Calculated properties

With PBEsol at r2SCAN's lattice, we obtain for nitrogen in an interstitial position (N_i) in beta-Ga2O3 (defect charge 0, O site with CN = 3, C1 point symmetry) a d(N–O) at the defect of 1.324 angstrom.

Calculations on a nitrogen–calcium defect pair (NO–CaHf) in monoclinic HfO2 (P21/c) (defect charge 0, O site with CN = 3, C1 point symmetry) with r2SCAN yield a d(N–O) at the defect of 1.383 angstrom and a net spin magnetic moment of 1 Bohr magnetons.

Calculations on nitrogen incorporated on the oxygen sublattice (NO) in ordered Hf0.5Zr0.5O2 (Pc) (polar orthorhombic phase, alternating Hf and Zr (001) planes, +1 charge state, 3-fold coordinated O site, C1 symmetry) with RPBE at r2SCAN's lattice yield a d(N–O) at the defect of 1.555 angstrom.

Calculations on interstitial N in wurtzite ZnO (P63mc) (charge +1, Cs symmetry) with PBEsol at r2SCAN's lattice yield a d(N–O) at the defect of 1.263 angstrom.

Calculations on an N atom (bonded to O, and to 3 Mo of the surface) of intact adsorbed NO on O(2×1)/Mo(110) with threefold-hollow adsorption at θ_O = 0.5 (adsorption density 0.89 nm⁻²) with r2SCAN+rVV10 (remark: a bond of the surface opens) yield a N–O bond length of 1.36 angstrom, a distance from N to the nearest surface Mo atom of 2.00 angstrom, a longest N–Mo bond length to the surface of 2.14 angstrom and a Δz above the uppermost heavy atom of the adsorbate-free surface of 0.1 angstrom.

With r2SCAN+rVV10, we obtain for an N atom (bonded to O and Co, and to Si of the surface) of intact adsorbed Co(CO)3(NO) on bare Si(100) in the p(2×2) buckled-dimer reconstruction (adsorption density 0.85 nm⁻²) a N–O bond length of 1.46 angstrom, a N–Co bond length of 1.87 angstrom, a d(N–Si_surf) of 1.78 angstrom and a Δz above the uppermost heavy atom of the adsorbate-free surface of 0.9 angstrom.

With PBEsol at r2SCAN's lattice, we obtain for nitrogen in an interstitial position (N_i) in low quartz (SiO2) (q = -1, point group C1) a d(N–O) at the defect of 1.441 angstrom.

With HSE06 at r2SCAN's lattice, we obtain for nitrogen in an interstitial position (N_i) in monoclinic ZrO2 (defect charge -1, O site with CN = 3, C1 point symmetry) (remark: the structure may be metastable in r2SCAN) a d(N–O) at the defect of 1.463 angstrom.